Simulation summary

Ti2Si2O7 in C2/m, wavelength: 589 | HSE06 with independent particles, at 589 nm | HSE06 refractive index at 589 nm (for photon energies below the direct gap) 1.82 | birefringence Δn at 589 nm from the HSE06 band structure (for a photon energy below the direct gap) 0.088